Crystal & System & Theory & Remark & ∫(ρ↑ − ρ↓) dV over the atom's Voronoi cell [electrons] & s-orbital spin population in the atom's PAW sphere [electrons] & p contribution to the site's PAW-sphere spin magnetisation [electrons] & N$_{d}$↑ − N$_{d}$↓ in the atom's PAW sphere [electrons] \\
\hline
Si & Au$_{Si}$–B$_{Si}$, charge +1, spin 1/2, about C3v symmetry, nucleus: Au with 1 B at 2.23 Å and 3 Si at 2.51 Å, part of the defect, 2.23 Å from the atom with the most spin & DFT-HSE06 & sensitive to the k-mesh & 0.134 & 0.016 & 0.081 & 0.004 \\